DFT results

compound, case, functional, remark, "line resistivity at 295 K (5 nm CD, aspect ratio 1) [μΩ·cm]", "line resistivity at 295 K (10 nm CD, aspect ratio 1) [μΩ·cm]", "line resistivity at 295 K (20 nm CD, aspect ratio 1) [μΩ·cm]", "line resistivity at 295 K (50 nm CD, aspect ratio 1) [μΩ·cm]"
AlB2-type niobium diboride, "single-crystalline, specularity parameter p = 0, average over crystal orientations", PBEsol + a Boltzmann size-effect model, not checked against measurements; its bulk resistivity comes from a calculation that missed its lab check, 20.2, 14.2, 11.1, 9.40